DFT results

Crystal  Symmetry  System  Theory  Remark  Result
IrSrGe₂  R-3m  -  r²SCAN  -  density of states within about 0.2 eV of the Fermi level 0.559 states/eV per atom; mean Fermi velocity 4.342 10⁵ m/s
GaAlIn₂S₄  I-42m  lattice parameters set to In₂AlGaSe₄ values  GGA-PBEsol  -  density of states within about 0.2 eV of the Fermi level 0.122 states/eV per atom
ScNi4Cu  F-43m  at 6 GPa  HISS  -  density of states within about 0.2 eV of the Fermi level 0.386 states/eV per atom
D022 Pd₃Nb  -  -1% (110) biaxial strain  r²SCAN-L  -  density of states within about 0.2 eV of the Fermi level 0.502 states/eV per atom; mean Fermi velocity 4.411 10⁵ m/s; energy relative to the unstrained cell 3.587 meV/atom; mean in-plane stress, positive in tension -3.679 GPa
PdMoNb  P4/nmm  +2% (001) biaxial strain  PBEsol+SOC  -  density of states within about 0.2 eV of the Fermi level 0.736 states/eV per atom
ZrGe  Pnma  -  r²SCAN  -  density of states within about 0.2 eV of the Fermi level 0.229 states/eV per atom
Zn₂V₃TaC₂  P3m1  -  GGA-PBEsol  -  density of states within about 0.2 eV of the Fermi level 0.516 states/eV per atom
AlCuV  I4mm  -  GGA-PBEsol  -  density of states within about 0.2 eV of the Fermi level 0.541 states/eV per atom; mean Fermi velocity 3.301 10⁵ m/s; shear modulus (Hill average) 74.30 GPa; Young's modulus (Hill average) 192.8 GPa; elastic constant C11 259.5 GPa; elastic constant C12 80.86 GPa
AlGeS2  R-3m  on the lattice of AlSnS2  r²SCAN  doubtful: the average over energy may be far from the value at the Fermi level itself, and can even change the other way  density of states within about 0.2 eV of the Fermi level 0.334 states/eV per atom
Heusler InPd₂Mg  -  lattice parameters set to TiPd₂In values  HSE  -  density of states within about 0.2 eV of the Fermi level 0.307 states/eV per atom; mean Fermi velocity 11.71 10⁵ m/s
CrV₇  I4/mmm  +3% (001) biaxial strain  DFT-LDA  -  density of states within about 0.2 eV of the Fermi level 1.658 states/eV per atom; energy relative to the unstrained cell 21.54 meV/atom; mean in-plane stress, positive in tension 8.562 GPa
Hf₃Te  Pm-3m  -  DFT-LDA  -  density of states within about 0.2 eV of the Fermi level 0.991 states/eV per atom; mean Fermi velocity 3.954 10⁵ m/s
Sn₄Co  Ccce  -  r²SCAN  -  density of states within about 0.2 eV of the Fermi level 0.373 states/eV per atom
L12 TiIr3  Pm-3m  at 20 GPa  HSE  -  density of states within about 0.2 eV of the Fermi level 0.454 states/eV per atom; mean Fermi velocity 6.137 10⁵ m/s
Pt₂YMgSi₂  P-3m1  -  vdW-DF-C09  -  density of states within about 0.2 eV of the Fermi level 0.391 states/eV per atom
Ti2MoSn  Ama2  -  HSE  -  density of states within about 0.2 eV of the Fermi level 0.872 states/eV per atom